Task: estimate the r²SCAN result for Nb5Ge3 (space group I4/mcm, #140).
Answer: nearest neighbours (Ge–Ge) 2.57 Å, nearest neighbours (Nb–Nb) 2.57 Å and nearest neighbours (Nb–Ge) 2.70 Å

Q: What does r²SCAN give for TiAuGaAl (space group Pmmm, #47)?
A: The nearest neighbours (Au–Al) is 2.76 Å and the nearest neighbours (Ti–Ga) is 2.76 Å.

Task: estimate the r²SCAN result for RuOsSb4 (space group P2/m, #10).
Answer: nearest neighbours (Ru–Sb) 2.64 Å and nearest neighbours (Os–Sb) 2.65 Å

Q: What does r²SCAN give for Sc3Co2Ge3 (space group Cmcm)?
A: The nearest neighbours (Co–Ge) is 2.31 Å and the nearest neighbours (Sc–Ge) is 2.73 Å.

Task: estimate the r2SCAN+U result for MgSc2V2O8 (space group C2, #5).
Answer: nearest neighbours (V–O) 1.84 Å, nearest neighbours (Mg–O) 1.98 Å and nearest neighbours (Sc–O) 2.03 Å

Task: estimate the r²SCAN result for Ti5Sb3Se (space group P63/mcm).
Answer: nearest neighbours (Ti–Se) 2.56 Å and nearest neighbours (Ti–Sb) 2.77 Å

Q: What does r²SCAN give for Na3LiPu2O6 (space group C2/m, #12)?
A: The nearest neighbours (Pu–O) is 2.21 Å, the nearest neighbours (Li–O) is 2.34 Å and the nearest neighbours (Na–O) is 2.39 Å.

Task: estimate the r²SCAN result for PdCrO4 (space group Cmmm, #65).
Answer: nearest neighbours (Cr–O) 1.85 Å and nearest neighbours (Pd–O) 1.98 Å

Q: What does r2SCAN+rVV10 give for Pb3P2S8 (space group P213)?
A: The nearest neighbours (P–S) is 2.04 Å and the nearest neighbours (Pb–S) is 2.88 Å.

Q: What does r2SCAN+rVV10 give for AuBS2 (space group C2/c, #15)?
A: The nearest neighbours (B–S) is 1.92 Å and the nearest neighbours (Au–S) is 2.32 Å.

Q: What does r²SCAN give for Rb4Nd3ErO8 (space group R-3m, #166)?
A: The nearest neighbours (Er–O) is 2.32 Å, the nearest neighbours (Nd–O) is 2.40 Å and the nearest neighbours (Rb–O) is 2.93 Å.

Q: What does r²SCAN give for Ra2Si5N8 (space group Pmn21, #31)?
A: The nearest neighbours (Si–N) is 1.67 Å and the nearest neighbours (Ra–N) is 2.76 Å.

Task: estimate the r2SCAN+rVV10 result for AgI2Br4 (space group P1, #1).
Answer: nearest neighbours (Ag–Br) 2.52 Å and nearest neighbours (I–Br) 2.57 Å

Q: What does r²SCAN give for AlAm2TaO6 (space group I4/m, #87)?
A: The nearest neighbours (Al–O) is 1.91 Å, the nearest neighbours (Ta–O) is 2.00 Å and the nearest neighbours (Am–O) is 2.59 Å.

Task: estimate the r²SCAN result for TiV2N (space group P4/nmm).
Answer: nearest neighbours (V–N) 1.97 Å, nearest neighbours (Ti–N) 2.06 Å and nearest neighbours (V–V) 2.56 Å

Q: What does r²SCAN give for La4AuGa12 (space group Im-3m, #229)?
A: The nearest neighbours (Au–Ga) is 2.76 Å, the nearest neighbours (Ga–Ga) is 2.81 Å and the nearest neighbours (La–Ga) is 3.16 Å.

Q: What does r²SCAN give for Y2Cu2Si (space group C2/c, #15)?
A: The nearest neighbours (Cu–Si) is 2.47 Å and the nearest neighbours (Y–Cu) is 2.91 Å.

Q: What does r2SCAN+rVV10 give for C12H10CoN2O6 (space group C2/c, #15)?
A: The nearest neighbours (H–O) is 0.98 Å, the nearest neighbours (H–C) is 1.08 Å, the nearest neighbours (C–O) is 1.26 Å, the nearest neighbours (N–C) is 1.33 Å, the nearest neighbours (C–C) is 1.38 Å and the nearest neighbours (N–Co) is 2.06 Å.

Q: What does r2SCAN+rVV10 give for Rb2NaScBr6 (space group Fm-3m, #225)?
A: The nearest neighbours (Sc–Br) is 2.63 Å, the nearest neighbours (Na–Br) is 2.81 Å and the nearest neighbours (Rb–Br) is 3.85 Å.

Q: What does r²SCAN give for LaNbSn3 (space group P63/mmc, #194)?
A: The nearest neighbours (Nb–Sn) is 2.81 Å and the nearest neighbours (La–Sn) is 3.48 Å.

Q: What does r²SCAN give for KGaP2S7 (space group C2, #5)?
A: The nearest neighbours (P–S) is 2.01 Å, the nearest neighbours (Ga–S) is 2.44 Å and the nearest neighbours (K–S) is 3.38 Å.

Task: estimate the r²SCAN result for Mg2Pd8Pt3 (space group P-1, #2).
Answer: nearest neighbours (Pd–Pd) 2.74 Å, nearest neighbours (Mg–Pd) 2.75 Å, nearest neighbours (Pt–Pt) 2.75 Å and nearest neighbours (Pd–Pt) 2.76 Å

Task: estimate the r²SCAN result for NiPd (space group C2/m, #12).
Answer: nearest neighbours (Ni–Ni) 2.46 Å and nearest neighbours (Ni–Pd) 2.58 Å

Q: What does r2SCAN+U give for LaMn3Ga4O12 (space group Im-3)?
A: The nearest neighbours (Mn–O) is 1.93 Å, the nearest neighbours (Ga–O) is 1.98 Å and the nearest neighbours (La–O) is 2.64 Å.

Q: What does r²SCAN give for Pb5ZnGa6S15 (space group Ama2, #40)?
A: The nearest neighbours (Ga–S) is 2.21 Å, the nearest neighbours (Zn–S) is 2.34 Å and the nearest neighbours (Pb–S) is 2.73 Å.

Q: What does r²SCAN give for PdCu4Zn4 (space group I4/mmm, #139)?
A: The nearest neighbours (Cu–Cu) is 2.53 Å, the nearest neighbours (Zn–Zn) is 2.57 Å and the nearest neighbours (Pd–Zn) is 2.63 Å.

Task: estimate the r2SCAN+rVV10 result for ZrTeSe2 (space group P21/m, #11).
Answer: nearest neighbours (Te–Se) 2.57 Å and nearest neighbours (Zr–Se) 2.74 Å

Task: estimate the r²SCAN result for La2Ni3Si (space group Fmmm, #69).
Answer: nearest neighbours (Ni–Si) 2.30 Å and nearest neighbours (La–Ni) 3.11 Å

Q: What does r2SCAN+rVV10 give for CsBiBeCl6 (space group P3, #143)?
A: The nearest neighbours (Be–Cl) is 1.94 Å, the nearest neighbours (Bi–Cl) is 2.49 Å and the nearest neighbours (Cs–Cl) is 3.38 Å.

Task: estimate the r²SCAN result for Rh5Be6Zn (space group Immm).
Answer: nearest neighbours (Rh–Be) 2.30 Å and nearest neighbours (Be–Zn) 2.51 Å

Task: estimate the r²SCAN result for Sc2CuSe (space group Cmcm, #63).
Answer: nearest neighbours (Cu–Cu) 2.56 Å and nearest neighbours (Sc–Se) 2.71 Å

Q: What does r2SCAN+rVV10 give for CsLi2TcBr8 (space group P-1, #2)?
A: The nearest neighbours (Tc–Br) is 2.48 Å, the nearest neighbours (Li–Br) is 2.60 Å and the nearest neighbours (Cs–Br) is 3.50 Å.